At the r2SCAN+U level, trigonal AgMgMnCl6 in P-31c shows a field gradient Vzz (Ag) of -1.47 ×10²¹ V/m², a field gradient's asymmetry (Ag) of 0.00, a field gradient Vzz (Mg) of 0.15 ×10²¹ V/m², a field gradient's asymmetry (Mg) of 0.00, a quadrupole coupling size (Mg) of 0.732 MHz and a highest NQR line (Mg) of 0.220 MHz.

According to DFT-r2SCAN, Mo2Ru6B in Fm-3m has a field gradient Vzz (Mo) of 0.00 ×10²¹ V/m², a field gradient Vzz (Ru) of -5.50 ×10²¹ V/m², a field gradient's asymmetry (Ru) of 0.00, a quadrupole coupling size (Ru) of 61.1 MHz, a highest NQR line (Ru) of 18.3 MHz and a field gradient Vzz (B) of 0.00 ×10²¹ V/m².

According to r2SCAN+rVV10, C7H3Br2NO5 in P21/c has a field gradient Vzz (N) of -1.88 ×10²¹ V/m², a field gradient's asymmetry (N) of 0.59, a quadrupole coupling size (N) of 0.927 MHz and a highest NQR line (N) of 0.833 MHz.

According to DFT-r2SCAN, tetragonal Ti3MoRh2 in P4/mmm has a field gradient Vzz (Mo) of 10.1 ×10²¹ V/m², a field gradient's asymmetry (Mo) of 0.00, a quadrupole coupling size (Mo) of 5.39 MHz, a highest NQR line (Mo) of 1.62 MHz, a field gradient Vzz (Rh) of -6.41 ×10²¹ V/m² and a field gradient's asymmetry (Rh) of 0.00.

At the DFT-r2SCAN level, orthorhombic Mn2NiPd6 in Fmmm shows a field gradient Vzz (Mn) of -1.30 ×10²¹ V/m², a field gradient's asymmetry (Mn) of 0.03, a quadrupole coupling size (Mn) of 10.3 MHz, a highest NQR line (Mn) of 3.10 MHz, a field gradient Vzz (Ni) of -7.32 ×10²¹ V/m² and a field gradient's asymmetry (Ni) of 0.15.

At the DFT-r2SCAN level, tetragonal Rb5Nb3OF18 in I4cm shows a field gradient Vzz (O) of -1.08 ×10²¹ V/m², a field gradient's asymmetry (O) of 0.00, a quadrupole coupling size (O) of 0.667 MHz and a highest NQR line (O) of 0.200 MHz.

At the r2SCAN+rVV10 level, TlCaBrCl2 in Cmcm shows a field gradient Vzz (Br) of -7.44 ×10²¹ V/m², a field gradient's asymmetry (Br) of 0.11, a quadrupole coupling size (Br) of 55.5 MHz, a highest NQR line (Br) of 27.8 MHz, a field gradient Vzz (Cl) of -2.67 ×10²¹ V/m² and a field gradient's asymmetry (Cl) of 0.36.

At the DFT-r2SCAN level, tetragonal ZrTi2Cu in P4/mmm shows a field gradient Vzz (Zr) of -6.46 ×10²¹ V/m², a field gradient's asymmetry (Zr) of 0.00, a quadrupole coupling size (Zr) of 27.5 MHz, a highest NQR line (Zr) of 8.24 MHz, a field gradient Vzz (Ti) of 1.16 ×10²¹ V/m² and a field gradient's asymmetry (Ti) of 0.00.